Formula & System & Method & Remark & Result \\
\hline
extra N atom at an interstitial site in a stack of amorphous HfO2 between TiN(001) electrodes & 2.2 Å from the terminating plane of the electrode at interface 1, density per area 8.6×10¹³ cm⁻² & GGA-PBEsol & one site in one model; the defect moves or rebonds away from this site & number of Bader electrons that the electrode gains from the defect -1.19; Bader charge of the N atom -1.65 e \\
C substituting for O in an orthorhombic Hf0.5Zr0.5O2 stack between TiN(111) electrodes with 5.6 nm⁻² excess O & site coordinated to 3 Ti and 1 Zr, 1.4 Å from the electrode's surface plane at interface 2, 6.3×10¹³ cm⁻² & GGA-PBEsol & one site in one model & number of Bader electrons that the electrode gains from the defect -0.47; Bader charge of the C atom -1.78 e \\
O vacancy in an Mo(110)-electrode stack of amorphous Al2O3 holding 6.2 more O per nm² & N = 8.9×10¹³ cm⁻², a-Al2O3 site coordinated to 3 Al, 5.9 Å from the electrode's outermost plane at interface 2 & r²SCAN & one site in one model; unstable Bader basins & number of Bader electrons that the electrode gains from the defect 0.00 \\
fluorine interstitial in an amorphous HfO2 capacitor stack with Pt(111) electrodes & 1.9 Å from the terminating plane of the electrode at interface 1, density per area 9.9×10¹³ cm⁻² & LAK & one site in one model; only metastable here; run without spin & number of Bader electrons that the electrode gains from the defect -0.52; Bader charge of the F atom -0.80 e \\
Si on Hf's site in a stack of amorphous HfO2 between W(110) electrodes with 6.2 more O per nm² & 3.2 Å from the electrode's outer plane at interface 1, in the amorphous HfO2, at a site bonded to 7 O, 8.8×10¹³ per cm² & HSE & one site in one model & number of Bader electrons that the electrode gains from the defect 0.14; Bader charge of the Si atom 3.29 e \\